Simulation summary

Within optB88-vdW, KBiZr2O6 [P4/mmm, tetragonal] (remark: doubtful) is found to have an orientationally averaged effective hole mass (harmonic average) of 1.836 mₑ.
Within LDA, InGaAlSb3 [Imm2] (remark: doubtful: the gap is so narrow that the bands may be inverted) is found to have an orientationally averaged effective hole mass (harmonic average) of 0.058 mₑ.
BaAlAsO3F2 [P-62c, hexagonal] was studied in PBEsol, where its orientationally averaged effective hole mass (harmonic average) equals 5.438 mₑ.
Within WC, ordered CuAl0.5Ga0.5O2 [P-3m1, trigonal] (-2% isotropic strain within the (0001) plane) (remark: doubtful) is found to have an orientationally averaged effective hole mass (harmonic average) of 3.497 mₑ.
Y2Sc3In2N7 [R3m, rhombohedral] (+1% biaxial (0001) strain at constant perpendicular cell length) was studied in PBEsol, where its orientationally averaged effective hole mass (harmonic average) equals 0.427 mₑ, its total energy per atom referenced to zero strain equals 3.481 meV per atom and its avg. in-plane stress (+ = tension) equals 4.542 GPa.
Within PBE, ordered CaMg0.5Zn1.5O3 [R3, rhombohedral] (-1% isotropic strain within the (0001) plane) is found to have an orientationally averaged effective hole mass (harmonic average) of 2.227 mₑ, a total energy per atom referenced to zero strain of 1.278 meV per atom and an avg. in-plane stress (+ = tension) of -1.396 GPa.
Within PBE, BaPbZr2O6 [P4/mmm] (remark: doubtful) is found to have an orientationally averaged effective hole mass (harmonic average) of 1.545 mₑ.
In3GaAlAs5 [R3m] (on the lattice of In3GaAlP5) was studied in r2SCAN, where its orientationally averaged effective hole mass (harmonic average) equals 0.156 mₑ.
Si2GeO6 [C222, orthorhombic] (+2% biaxial (010) strain at constant perpendicular cell length) was studied in LDA (remark: doubtful), where its orientationally averaged effective hole mass (harmonic average) equals 2.853 mₑ.
Within PBEsol, Ba3HfTi2O9 [Amm2, orthorhombic] (uniaxially strained by -1.2% along [001]) (remark: doubtful) is found to have an orientationally averaged effective hole mass (harmonic average) of 1.291 mₑ.
Within PBE+D3(BJ), SeS2 [C2] (at 1 GPa) (remark: doubtful) is found to have an orientationally averaged effective hole mass (harmonic average) of 0.475 mₑ.
Within LDA, Sn2BiTaO6 [Pmm2, orthorhombic] (remark: doubtful) is found to have an orientationally averaged effective hole mass (harmonic average) of 0.854 mₑ.
Within PBE, SrPbTi2O6 [P4/mmm, tetragonal] (+0.75% isotropic strain within the (001) plane) (remark: doubtful) is found to have an orientationally averaged effective hole mass (harmonic average) of 1.699 mₑ.
Within rev-vdW-DF2, ordered W0.75Mo0.25SeTe [Pm, monoclinic] (uniaxial strain ∥ [100]: +2.4%, transverse dimensions constant) is found to have an orientationally averaged effective hole mass (harmonic average) of 1.230 mₑ, a total energy per atom referenced to zero strain of 5.799 meV per atom and a uniaxial stress σ (positive in tension) of 3.336 GPa.
Li2GeS3 [Cmc21] was studied in r2SCAN, where its orientationally averaged effective hole mass (harmonic average) equals 0.722 mₑ.
Within RPBE, ordered In0.4Al0.6P0.6As0.4 [R3m, rhombohedral] is found to have an orientationally averaged effective hole mass (harmonic average) of 0.227 mₑ.
MnSiCO [Cm, monoclinic] (+1.5% biaxial (001) strain at constant perpendicular cell length) was studied in revTPSS, where its orientationally averaged effective hole mass (harmonic average) equals 1.157 mₑ and its max. atomic spin moment ms equals 4.194 μB.
KSrLaWO6 [F-43m] was studied in r2SCAN (remark: doubtful), where its orientationally averaged effective hole mass (harmonic average) equals 2.136 mₑ.
Cs2KInI6 [Fm-3m, cubic] (+2.4% isotropic strain within the (001) plane) was studied in PBE (remark: doubtful), where its orientationally averaged effective hole mass (harmonic average) equals 1.301 mₑ.
wurtzite CuCl [P63mc] (+1.6% uniaxial strain along [1-100], other dimensions held) was studied in LDA, where its orientationally averaged effective hole mass (harmonic average) equals 0.672 mₑ. Measurements on unstrained CuCl (F-43m) find a hole mass of 1.8 m_e (from exciton reduced and total masses, exciton spectroscopy).
schuetteite (Hg3SO6) [P3_121, trigonal] (+1.2% isotropic strain within the (0001) plane) was studied in rev-vdW-DF2, where its orientationally averaged effective hole mass (harmonic average) equals 1.717 mₑ, its total energy per atom referenced to zero strain equals 1.877 meV per atom and its avg. in-plane stress (+ = tension) equals 1.808 GPa.
Within PBEsol, In5Al2PAs6 [Imm2, orthorhombic] (remark: doubtful: the gap is so narrow that the bands may be inverted) is found to have an orientationally averaged effective hole mass (harmonic average) of 0.058 mₑ.
ordered W0.5Mo0.5O3 [P4cc, tetragonal] (+2% biaxial (110) strain at constant perpendicular cell length) was studied in PBEsol (remark: doubtful), where its orientationally averaged effective hole mass (harmonic average) equals 3.154 mₑ.
Within PBE, BaHgO2 [R-3m] (+0.8% uniaxial strain along [1-100]) (remark: doubtful) is found to have an orientationally averaged effective hole mass (harmonic average) of 1.418 mₑ.